First-principles data

PBE run on lithium stannate (space group C2/c) finished: average Sn-site bond length (6 nearest neighbors) = 2.095 Å
PBE+D3(BJ) run on Sn4S5Se3 (space group Pm) finished: average Sn-site bond length (6 nearest neighbors) = 2.639 Å
LDA run on Sn4SSeTe2 (space group C2/m) finished: average Sn-site bond length (6 nearest neighbors) = 3.002 Å
LDA run on SrPbSnTiO6 (space group I-4) (remark: doubtful) finished: average Sn-site bond length (6 nearest neighbors) = 2.043 Å